Simulation summary

Q: What does r²SCAN+D3(BJ)-ATM give for monoclinic GaAl₄B₃N₈ in Cm?
A: The theoretical widest gap in the density of states around EF is 4.700 eV and the theoretical energy gap between occupied and unoccupied states is 4.700 eV.

Task: estimate the PBEsol+D3(BJ) result for monoclinic ordered In₀.₅Ga₀.₅P(010) surface in Cm (thickness t = 8.0 Å).
Answer: theoretical minimum direct band gap 1.653 eV
As measured, bulk In0.5Ga0.5P (alloy, F-43m) has a band gap of 1.85 eV (direct).